DFT results

Q: What does LAK on r2SCAN geometries give for a Ga atom (neighbours O at 1.78, 1.79 and 1.90 Å; nearest metal In at 2.93 Å; 1.79 Å from the defect) at an O vacancy (charge +1; the missing O was bonded to 1 In and 2 Ga; nearest metals In at 1.5 Å, Ga at 1.8 Å, Ga at 3.5 Å, Ga at 3.5 Å and In at 3.5 Å) in amorphous In-Ga-O with In:Ga = 1:1 (remark: a learned potential made the glass; this form is never the stable one in HSE06)?
A: The s-orbital spin population in the atom's PAW sphere is 0.028 electrons, the on-site p spin magnetisation within the PAW radius is 0.060 electrons and the d spin density integrated over the atom's PAW sphere is 0.016 electrons.

Q: What does ωB97M-V/SMD//B3LYP-D4 give for Si–N bond cleavage by HF together with H3O⁺ in the silicon nitride cluster model Si(NH2)2F-NHSiH3 in aqueous solution (3 further explicit waters, etchant at 1 mol/L, its parts already together, associative path) (remark: this method missed its lab check; in ωB97M-V/SMD it lies below a neighboring minimum, so is no barrier from that side)?
A: The ΔG(TS3, H transfer) vs. separated reactants at 25 °C is -104.3 kJ mol⁻¹.

Q: What does PBE0-D3(BJ)//ωB97X-D3(BJ) give for the gas-phase dissociation Zr(OH)4 → Zr(OH)3 + OH (remark: not checked against measurements)?
A: The bond cleavage energy at 0 K is 5.23 eV.

Task: estimate the HSE06 result for substitutional Ru on the Zn site in wurtzite ZnO (in its lowest form at each charge) (remark: not checked against measurements).
Answer: formation energy relative to the unstrained crystal at -1.5% hydrostatic volume strain, charge +2, Fermi energy at the valence band edge 135 meV, formation energy relative to the unstrained crystal at +1.5% hydrostatic volume strain, charge +2, Fermi energy at the valence band edge -136 meV, formation enthalpy change of the defect in charge state +2 with -2% equibiaxial strain in the (001) plane, Fermi energy at the valence-band edge 312 meV, formation enthalpy change of the defect in charge state +2 with +2% equibiaxial strain in the (001) plane, Fermi energy at the valence-band edge -331 meV, change in defect formation energy at -1% strain under uniaxial stress along [100] for charge state +2, most favorable orientation, Fermi level at the VBM 78 meV and change in defect formation energy at +1% strain under uniaxial stress along [100] for charge state +2, most favorable orientation, Fermi level at the VBM -13 meV

Q: What does r²SCAN give for Bi at a substitutional site paired with a Si interstitial in diamond cubic Si (space group No. 227) (charge 0, Cs symmetry, atom: the defect's Si, with 4 Si and 1 Bi as neighbours) (remark: further local modes may be missing)?
A: The maximum eigenvalue of the atom's 3×3 on-site Hessian block (all other atoms frozen) is 14.8 eV/Å², the on-site IFC (intermediate axis, other atoms fixed) is 9.85 eV/Å² and the self-force constant along the softest principal axis with the rest of the lattice frozen is 8.73 eV/Å².

Task: estimate the B2GP-PLYP-D3(BJ)//ωB97X-D3(BJ) result for the gas-phase dissociative electron attachment e⁻ + Ni(EtCp)F → Ni(EtCp) + F⁻ (remark: not checked against measurements).
Answer: thermochemical threshold Eth(0 K) 1.33 eV

Task: estimate the r2SCAN+rVV10 result for a t-ZrO2 (100) slab in vacuum (P42/nmc, 8 cation layers) (indexed on a 3.6 × 3.6 × 5.2 Å cell, with 3 H2O taken up on each face per 37 Å² cell) (remark: not checked against measurements; some molecules are loosely bound and turn easily; sensitive to the arrangement of H).
Answer: absolute difference in E_vac between the top and bottom surfaces 0.01 eV

Task: estimate the r²SCAN result for B at the coincidence interface of Cu(111) with β-Si3N4(0001) (one solute atom per 0.50 nm², matched at 9:1 surface cells, rotated by 0°, Si3N4 strained by -0.3% and -0.3%) (remark: this method missed its lab check; an idealized interface, with no sites tried inside the Si3N4; the fracture surfaces are metastable; may not be fully relaxed; the conductor would break within itself first; includes a transfer of charge that parted faces wouldn't have).
Answer: solute-induced change in the work of separation per solute atom in the Rice-Wang model, solute on the Si3N4 side after fracture (negative = embrittling) -1.69 eV and segregation-induced change in W_sep per unit area (solute staying on the Si3N4 fracture surface) -0.54 J m⁻²